Y4N3 (yttrium nitride) (space group Pm-3m) | r2SCAN | Y-4d N(EF) per eV per Y atom 0.57 | N-2p N(EF) per eV per N atom 0.049
RbCuCrTe2S (space group P2_1/m) | r2SCAN+rVV10 | Cu-3d N(EF) per eV per Cu atom 0.27 | Cr-3d N(EF) per eV per Cr atom 0.27 | Te-5s N(EF) per eV per Te atom 0.007 | Te-5p N(EF) per eV per Te atom 0.56 | S-3p N(EF) per eV per S atom 0.28